compound	space group	functional	result	lab value
Fe₂Rh₃Si	P-3m1	DFT (r2SCAN)	calculated density 9.56 g/cm3; energy relative to the most stable decomposition products 35 meV/atom; cohesion energy 5.51 eV/atom; DOS at EF 0.42 per eV per atom	-
MgGeO₃	P6₃/mmc	DFT (r2SCAN)	calculated density 4.63 g/cm3; energy relative to the most stable decomposition products 182 meV/atom; cohesion energy 4.99 eV/atom	MgGeO3 (ilmenite, R-3): density 4.97 g/cm³
CuMgOF₂	P2/m	DFT (r2SCAN)	calculated density 4.42 g/cm3; energy relative to the most stable decomposition products 59 meV/atom; cohesion energy 4.59 eV/atom	-
CaCrO3	P4/mbm	r2SCAN+U	calculated density 4.43 g/cm3; energy relative to the most stable decomposition products 67 meV/atom	-
Sc₂GaO₄	P2₁/c	DFT (r2SCAN)	calculated density 4.12 g/cm3; energy relative to the most stable decomposition products 80 meV/atom; cohesion energy 6.36 eV/atom	-
RhMo₂Te₄	P-1	r2SCAN+rVV10	calculated density 7.07 g/cm3; energy relative to the most stable decomposition products 73 meV/atom; cohesion energy 4.26 eV/atom; DOS at EF 0.30 per eV per atom	-
CuAuGa₂Al₂	P4mm	DFT (r2SCAN)	calculated density 7.38 g/cm3; cohesion energy 3.61 eV/atom; DOS at EF 0.28 per eV per atom	-
ZnAlGeN3	P21	DFT (r2SCAN)	calculated density 5.20 g/cm3; energy relative to the most stable decomposition products 10 meV/atom; cohesion energy 4.64 eV/atom	-